gaseous BMe2(hfac), name: (hexafluoroacetylacetonato)dimethylborane
functional: ωB97M-V//ωB97X-D3(BJ)
C 2p share of the extra electron's orbital in the relaxed anion: 65 %
O 2p share of the extra electron's orbital in the relaxed anion: 26 %
F 2p share of the extra electron's orbital in the relaxed anion: 5 %
root-mean-square radius of the extra electron's orbital in the relaxed anion: 1.9 Å